| Crystal | Space group | Method | Result | measured |
|---|---|---|---|---|
| YPd5Al2 | I4/mmm | r2SCAN, from the Fermi surface | direction-averaged plasma frequency 4.10 eV | - |
| Zr3Te (zirconium telluride) | I-4, #82 | r2SCAN, from the Fermi surface | direction-averaged plasma frequency 1.36 eV | - |
| Y8C3I9 | C2/m | a sum over the Fermi surface (r2SCAN on LDA's structure, without spin-orbit coupling) | direction-averaged plasma frequency 1.75 eV; smallest principal value of the plasma frequency tensor 0.46 eV; largest principal plasma frequency 2.95 eV; √⟨v_F²⟩ 3.70 10⁵ m/s; bulk resistivity times mean free path, ρ0λ 62.3 10⁻¹⁶ Ω m²; ρ × λ (best axis) 22.5 10⁻¹⁶ Ω m² | - |
| YPdGe2 (yttrium palladium germanide) | Immm, #71 | r2SCAN, from the Fermi surface | direction-averaged plasma frequency 3.62 eV | - |
| ordered VGa0.75Al2.25 | Pmm2, #25 | r2SCAN, from the Fermi surface | direction-averaged plasma frequency 1.14 eV | - |
| PoPtTe | P-3m1, #164 | r2SCAN+rVV10, from the Fermi surface | direction-averaged plasma frequency 4.50 eV | - |
| intermetallic Ba5Sn3 | I4/mcm, #140 | r2SCAN, from the Fermi surface | direction-averaged plasma frequency 0.80 eV | - |
| YZrNi2Ge4 | Immm | r2SCAN, from the Fermi surface | direction-averaged plasma frequency 3.17 eV | - |
| I2LaSiY | C2/m, #12 | r2SCAN+rVV10, from the Fermi surface | direction-averaged plasma frequency 1.86 eV | - |
| NbVAs | Pnma | r2SCAN, from the Fermi surface | direction-averaged plasma frequency 3.75 eV | - |
| C40 Si2Ta | - | r2SCAN, from the Fermi surface | direction-averaged plasma frequency 3.65 eV | plasma energy 2.6 eV (optical) |
| Sc6Nb2C5 | R-3m | a sum over the Fermi surface (r2SCAN on LDA's structure, without spin-orbit coupling) | direction-averaged plasma frequency 3.36 eV; smallest principal value of the plasma frequency tensor 0.71 eV; largest principal plasma frequency 4.08 eV; √⟨v_F²⟩ 3.77 10⁵ m/s; bulk resistivity times mean free path, ρ0λ 18.7 10⁻¹⁶ Ω m²; ρ × λ (best axis) 12.7 10⁻¹⁶ Ω m² | - |